{"formula": "Ca₂RuIrGaSi", "sg": "Pmm2", "case": "shear strain of +4.5% between the [010] and [100] directions", "xc": "LAK", "DOS within ~0.2 eV of EF [states/eV per atom]": 0.262}
{"formula": "In₂Se", "sg": "P3̄m1", "xc": "PBEsol", "DOS within ~0.2 eV of EF [states/eV per atom]": 0.311, "average electron speed at the Fermi level [10⁵ m/s]": 9.125}
{"formula": "HfIrAuIn", "sg": "F-43m", "xc": "AM05", "DOS within ~0.2 eV of EF [states/eV per atom]": 0.543, "average electron speed at the Fermi level [10⁵ m/s]": 5.385}
{"formula": "MgNbZnNi", "sg": "F4̄3m", "xc": "r2SCAN", "DOS within ~0.2 eV of EF [states/eV per atom]": 0.582, "average electron speed at the Fermi level [10⁵ m/s]": 3.390, "free-carrier plasma energy averaged over all directions [eV]": 3.969, "orientation-averaged ρλ product [10⁻¹⁶ Ω m²]": 12.12}